First-principles data

Task: estimate the r2SCAN result for SrPtAl (space group P4/nmm).
Answer: ħω_p 5.00 eV, r.m.s. Fermi speed 6.14 ×10⁵ m/s, λ × ρ_0 13.0 ×10⁻¹⁶ Ω m², minimum plasma energy ħω_p 2.54 eV, highest plasma frequency ω_p in any direction 5.85 eV and ρλ along the most favorable axis 9.64 ×10⁻¹⁶ Ω m²

Q: What does r2SCAN give for La2Ga3 (space group Cmce)?
A: The ħω_p is 3.23 eV, the r.m.s. Fermi speed is 4.17 ×10⁵ m/s, the λ × ρ_0 is 21.0 ×10⁻¹⁶ Ω m², the minimum plasma energy ħω_p is 1.82 eV, the highest plasma frequency ω_p in any direction is 4.26 eV and the ρλ along the most favorable axis is 13.3 ×10⁻¹⁶ Ω m².

Task: estimate the r2SCAN result for SrRh6P4 (space group P-6m2).
Answer: ħω_p 3.01 eV, r.m.s. Fermi speed 3.25 ×10⁵ m/s, λ × ρ_0 18.7 ×10⁻¹⁶ Ω m², minimum plasma energy ħω_p 2.97 eV, highest plasma frequency ω_p in any direction 3.08 eV and ρλ along the most favorable axis 17.4 ×10⁻¹⁶ Ω m²

Q: What does r2SCAN+rVV10 give for Au2SnTe3 (space group P-3m1)?
A: The ħω_p is 4.62 eV, the r.m.s. Fermi speed is 7.28 ×10⁵ m/s, the λ × ρ_0 is 18.0 ×10⁻¹⁶ Ω m², the minimum plasma energy ħω_p is 4.48 eV, the highest plasma frequency ω_p in any direction is 4.88 eV and the ρλ along the most favorable axis is 16.4 ×10⁻¹⁶ Ω m².

Q: What does r2SCAN give for CaNi2Sn (space group Pmma)?
A: The ħω_p is 4.09 eV, the r.m.s. Fermi speed is 3.77 ×10⁵ m/s, the λ × ρ_0 is 12.5 ×10⁻¹⁶ Ω m², the minimum plasma energy ħω_p is 3.95 eV, the highest plasma frequency ω_p in any direction is 4.28 eV and the ρλ along the most favorable axis is 10.4 ×10⁻¹⁶ Ω m².

Task: estimate the r2SCAN result for V2Ni6Cu (space group P4_2/mnm).
Answer: ħω_p 2.46 eV, r.m.s. Fermi speed 1.72 ×10⁵ m/s, λ × ρ_0 15.0 ×10⁻¹⁶ Ω m², minimum plasma energy ħω_p 2.35 eV, highest plasma frequency ω_p in any direction 2.67 eV and ρλ along the most favorable axis 11.4 ×10⁻¹⁶ Ω m²

Task: estimate the r2SCAN result for Mg2Pt5B (space group I4mm).
Answer: ħω_p 4.16 eV, r.m.s. Fermi speed 5.35 ×10⁵ m/s, λ × ρ_0 16.6 ×10⁻¹⁶ Ω m², minimum plasma energy ħω_p 3.86 eV, highest plasma frequency ω_p in any direction 4.30 eV and ρλ along the most favorable axis 15.7 ×10⁻¹⁶ Ω m²

Q: What does r2SCAN give for YRh4B (space group P6/mmm)?
A: The ħω_p is 4.32 eV, the r.m.s. Fermi speed is 3.53 ×10⁵ m/s, the λ × ρ_0 is 10.1 ×10⁻¹⁶ Ω m², the minimum plasma energy ħω_p is 3.65 eV, the highest plasma frequency ω_p in any direction is 5.42 eV and the ρλ along the most favorable axis is 6.59 ×10⁻¹⁶ Ω m².

Q: What does r2SCAN give for HfPt9Al2 (space group P4/mmm)?
A: The ħω_p is 3.53 eV, the r.m.s. Fermi speed is 3.65 ×10⁵ m/s, the λ × ρ_0 is 16.2 ×10⁻¹⁶ Ω m², the minimum plasma energy ħω_p is 3.33 eV, the highest plasma frequency ω_p in any direction is 3.63 eV and the ρλ along the most favorable axis is 15.2 ×10⁻¹⁶ Ω m².

Q: What does r2SCAN give for Ti5Mo4Zn (space group P4/mmm)?
A: The ħω_p is 5.29 eV, the r.m.s. Fermi speed is 3.50 ×10⁵ m/s, the λ × ρ_0 is 6.78 ×10⁻¹⁶ Ω m², the minimum plasma energy ħω_p is 3.49 eV, the highest plasma frequency ω_p in any direction is 5.99 eV and the ρλ along the most favorable axis is 5.32 ×10⁻¹⁶ Ω m².

Q: What does r2SCAN give for ScCoBN (space group P4/nmm)?
A: The ħω_p is 3.16 eV, the r.m.s. Fermi speed is 3.96 ×10⁵ m/s, the λ × ρ_0 is 21.0 ×10⁻¹⁶ Ω m², the minimum plasma energy ħω_p is 2.95 eV, the highest plasma frequency ω_p in any direction is 3.26 eV and the ρλ along the most favorable axis is 18.6 ×10⁻¹⁶ Ω m².

Task: estimate the r2SCAN result for Sc4SnBiO (space group Cmcm).
Answer: ħω_p 2.40 eV, r.m.s. Fermi speed 2.89 ×10⁵ m/s, λ × ρ_0 25.9 ×10⁻¹⁶ Ω m², minimum plasma energy ħω_p 1.89 eV, highest plasma frequency ω_p in any direction 2.67 eV and ρλ along the most favorable axis 20.7 ×10⁻¹⁶ Ω m²

Task: estimate the r2SCAN result for MgAgAu2Zn (space group P21/m).
Answer: ħω_p 6.47 eV, r.m.s. Fermi speed 10.6 ×10⁵ m/s, λ × ρ_0 13.0 ×10⁻¹⁶ Ω m², minimum plasma energy ħω_p 5.72 eV, highest plasma frequency ω_p in any direction 6.85 eV and ρλ along the most favorable axis 11.8 ×10⁻¹⁶ Ω m²

Q: What does r2SCAN give for ZrFe4Ag (space group F-43m)?
A: The ħω_p is 3.18 eV, the r.m.s. Fermi speed is 4.40 ×10⁵ m/s, the λ × ρ_0 is 24.5 ×10⁻¹⁶ Ω m² and the current spin polarization is 65 %.

Task: estimate the r2SCAN result for Ca2CuAuSb2 (space group Pm).
Answer: ħω_p 0.48 eV, r.m.s. Fermi speed 3.02 ×10⁵ m/s, λ × ρ_0 667 ×10⁻¹⁶ Ω m², minimum plasma energy ħω_p 0.42 eV, highest plasma frequency ω_p in any direction 0.53 eV and ρλ along the most favorable axis 551 ×10⁻¹⁶ Ω m²

Task: estimate the r2SCAN result for Ca8CuIn2 (space group C2/m).
Answer: ħω_p 1.97 eV, r.m.s. Fermi speed 2.60 ×10⁵ m/s, λ × ρ_0 35.8 ×10⁻¹⁶ Ω m², minimum plasma energy ħω_p 1.71 eV, highest plasma frequency ω_p in any direction 2.17 eV and ρλ along the most favorable axis 29.6 ×10⁻¹⁶ Ω m²

Task: estimate the r2SCAN result for Mg6RhIn2 (space group P-62m).
Answer: ħω_p 4.77 eV, r.m.s. Fermi speed 8.02 ×10⁵ m/s, λ × ρ_0 18.6 ×10⁻¹⁶ Ω m², minimum plasma energy ħω_p 4.57 eV, highest plasma frequency ω_p in any direction 5.14 eV and ρλ along the most favorable axis 16.6 ×10⁻¹⁶ Ω m²

Task: estimate the r2SCAN result for Ba3LaBi2O9 (space group P-3m1).
Answer: ħω_p 1.86 eV, r.m.s. Fermi speed 4.07 ×10⁵ m/s, λ × ρ_0 62.4 ×10⁻¹⁶ Ω m², minimum plasma energy ħω_p 1.06 eV, highest plasma frequency ω_p in any direction 2.15 eV and ρλ along the most favorable axis 49.4 ×10⁻¹⁶ Ω m²

Task: estimate the r2SCAN result for SrFeRhGe2 (space group I-4m2).
Answer: ħω_p 2.09 eV, r.m.s. Fermi speed 2.88 ×10⁵ m/s, λ × ρ_0 34.3 ×10⁻¹⁶ Ω m², minimum plasma energy ħω_p 1.77 eV, highest plasma frequency ω_p in any direction 2.24 eV and ρλ along the most favorable axis 28.8 ×10⁻¹⁶ Ω m²

Q: What does r2SCAN give for CuNiS2 (space group Cmc21)?
A: The ħω_p is 0.45 eV, the r.m.s. Fermi speed is 1.21 ×10⁵ m/s, the λ × ρ_0 is 317 ×10⁻¹⁶ Ω m², the minimum plasma energy ħω_p is 0.27 eV, the highest plasma frequency ω_p in any direction is 0.58 eV and the ρλ along the most favorable axis is 203 ×10⁻¹⁶ Ω m².

Task: estimate the r2SCAN result for NaCu4As2 (space group R-3m).
Answer: ħω_p 4.17 eV, r.m.s. Fermi speed 6.26 ×10⁵ m/s, λ × ρ_0 19.3 ×10⁻¹⁶ Ω m², minimum plasma energy ħω_p 0.68 eV, highest plasma frequency ω_p in any direction 5.08 eV and ρλ along the most favorable axis 13.0 ×10⁻¹⁶ Ω m²

Q: What does r2SCAN give for Ti4Bi3 (space group I-43d)?
A: The ħω_p is 1.77 eV, the r.m.s. Fermi speed is 2.29 ×10⁵ m/s and the λ × ρ_0 is 39.2 ×10⁻¹⁶ Ω m².

Q: What does r2SCAN give for La5Ir2AuIn2 (space group P4/mbm)?
A: The ħω_p is 2.45 eV, the r.m.s. Fermi speed is 3.23 ×10⁵ m/s, the λ × ρ_0 is 30.8 ×10⁻¹⁶ Ω m², the minimum plasma energy ħω_p is 1.85 eV, the highest plasma frequency ω_p in any direction is 3.34 eV and the ρλ along the most favorable axis is 18.8 ×10⁻¹⁶ Ω m².

Task: estimate the r2SCAN result for Sc4Mg3Al (space group R-3m).
Answer: ħω_p 3.03 eV, r.m.s. Fermi speed 2.92 ×10⁵ m/s, λ × ρ_0 16.7 ×10⁻¹⁶ Ω m², minimum plasma energy ħω_p 2.88 eV, highest plasma frequency ω_p in any direction 3.10 eV and ρλ along the most favorable axis 15.7 ×10⁻¹⁶ Ω m²